BeIF (space group P21/c) / r2SCAN+rVV10 / energy of formation: -2.05 eV/atom
LiSrGaAs2 (space group P2/m) / r2SCAN / net moment: 0.00 μB/atom